Task: estimate the BEEF-vdW result for Ru₄La₂Si₃GeN₂ (Amm2).
Answer: mean density of states in a window of roughly ±0.4 eV centred on EF 0.423 states/eV per atom

Q: What does OFR2 give for fluorite-type In₂Au?
A: The mean density of states in a window of roughly ±0.4 eV centred on EF is 0.332 states/eV per atom.

Q: What does AM05 give for CoIrNi2Cu8 (I4/mmm)?
A: The mean density of states in a window of roughly ±0.4 eV centred on EF is 0.830 states/eV per atom and the largest atomic spin magnetic moment is 1.640 μ_B.

Task: estimate the rVV10 result for Pt₃TeS₅ (Cm).
Answer: mean density of states in a window of roughly ±0.4 eV centred on EF 0.212 states/eV per atom

Q: What does HSE06 give for indium gold bismuth antimonide (In₃Au₆BiSb₂) (P1)?
A: The mean density of states in a window of roughly ±0.4 eV centred on EF is 0.325 states/eV per atom and the mixing enthalpy with respect to Pm InAu₂Sb and Pm InAu₂Bi is 2.298 meV/atom.

Q: What does PBEsol give for the Sr-Au-In-Ag compound Sr₂Au₂InAg (P1)?
A: The mean density of states in a window of roughly ±0.4 eV centred on EF is 0.525 states/eV per atom, the highest Γ-point phonon frequency of the simulation cell is 147.5 cm⁻¹ and the mixing enthalpy with respect to C2/m SrAuAg and C2/m SrAuIn is 13.65 meV/atom.

Task: estimate the HSE06 result for Zr2Sb (P4/nmm).
Answer: mean density of states in a window of roughly ±0.4 eV centred on EF 0.525 states/eV per atom

Task: estimate the HISS result for hafnium tantalum tungsten silicide (Hf₄TaW₃Si₄) (I4̄2m) (biaxial ε∥ = -2.25%, (001) plane) (remark: doubtful).
Answer: mean density of states in a window of roughly ±0.4 eV centred on EF 0.328 states/eV per atom

Q: What does PBEsol give for Ta2NbV3Mn6 (Cmmm) (+2% biaxial strain in the (010) plane)?
A: The mean density of states in a window of roughly ±0.4 eV centred on EF is 0.541 states/eV per atom, the total energy per atom referenced to zero strain is 11.49 meV/atom and the half-trace of the in-plane stress tensor (compression negative) is 7.073 GPa.

Task: estimate the r2SCAN result for the Mg-Hf-Zr-In compound Mg₆Hf₂ZrIn₃ (C2/m).
Answer: mean density of states in a window of roughly ±0.4 eV centred on EF 0.414 states/eV per atom, highest Γ-point phonon frequency of the simulation cell 293.0 cm⁻¹ and mixing enthalpy with respect to P4/mmm Mg₂HfIn and P4/mmm Mg₂ZrIn -0.144 meV/atom

Q: What does PBEsol give for vanadium tantalum niobium carbide (VTa₃Nb₂C₆) (P3m1)?
A: The mean density of states in a window of roughly ±0.4 eV centred on EF is 0.368 states/eV per atom, the isotropic shear modulus μ (Hill approximation) is 221.0 GPa, the Hill-averaged Young's modulus is 541.9 GPa, the elastic tensor component C11 is 611.4 GPa, the elastic tensor component C12 is 170.1 GPa and the elastic tensor component C13 is 210.1 GPa.

Task: estimate the vdW-DF2 result for mercury tin sulfide (HgSnS₂) (P4/mmm).
Answer: mean density of states in a window of roughly ±0.4 eV centred on EF 0.288 states/eV per atom, isotropic shear modulus μ (Hill approximation) 19.80 GPa, Hill-averaged Young's modulus 52.10 GPa, highest Γ-point phonon frequency of the simulation cell 194.4 cm⁻¹ and isotropic Poisson ratio (VRH) 0.315

Task: estimate the rVV10 result for TaHfS₂Se₂ (P2/m).
Answer: mean density of states in a window of roughly ±0.4 eV centred on EF 0.411 states/eV per atom

Q: What does r2SCAN give for PtZrSe₂Te₂ (Pm)?
A: The mean density of states in a window of roughly ±0.4 eV centred on EF is 0.166 states/eV per atom.

Q: What does r2SCAN+rVV10 give for CoRu3Pd4Si4 (I-42m)?
A: The mean density of states in a window of roughly ±0.4 eV centred on EF is 0.675 states/eV per atom, the degree of spin polarisation around EF is -22.78 % and the largest atomic spin magnetic moment is 1.433 μ_B.

Task: estimate the LDA result for Sn₅Ge₄Pb₃ (P3m1).
Answer: mean density of states in a window of roughly ±0.4 eV centred on EF 0.181 states/eV per atom